Computed values

three-step thermal Pt ALD on Pt(111) with Pt(CH3)2(cod) as the precursor, then O3, then H2 as co-reactants, doses: 10 Pa for 2 s then 100 Pa for 10 s then 100 Pa for 10 s, with 5 s purges, cod: 1,5-cyclooctadiene by a mean-field microkinetic model on RPBE//rev-vdW-DF2 (worse than guessing on published processes) (remark: this model missed its lab check; the precursor already loosens a ligand as it lands; the model has no sink for the precursor's carbon, so any that stays limits growth; etching; that may be false, as this functional puts deposition too far uphill; the outcome rests on a by-product's vapour pressure, which is very unsure; etching may be this functional's error) => net Pt growth per cycle (100 °C) -1.1 atoms/nm², net Pt growth per cycle (200 °C) -21000 atoms/nm², net Pt growth per cycle (300 °C) -4.6e+06 atoms/nm²
thermal PtSi ALD on PtSi(011) (Si termination, b < a < c) with Pt(CH2CHCH2)2 precursor followed by SiH4 co-reactant, doses: 10 Pa for 2 s then 100 Pa for 10 s, with 5 s purges by a mean-field microkinetic model on optB88-vdW//rev-vdW-DF2 (worse than guessing on published processes) (remark: this model missed its lab check; growth from the precursor alone may be false; the model has no sink for the precursor's carbon, so any that stays limits growth; saturation is unsure, as dense layers rebuild the surface; self-limited growth, off the film's composition) => net Pt growth per cycle (100 °C) 0.52 atoms/nm², net Si growth per cycle (100 °C) 0.29 atoms/nm²